DFT results

We ran BEEF-vdW on rev-vdW-DF2 geometries on an ordered monolayer of the thiol C12H23F3S (R-SH → RS* + ½ H2, R = 12,12,12-trifluorododecyl) on clean Cu(111) single-crystal surface (4.55 molecules per nm², 1 per cell) (remark: not checked against measurements; without the metal adatoms that real thiolates bind) and found that its reaction energy per molecule (from the uncoated surface and the gas, negative if favourable) is -1.51 eV.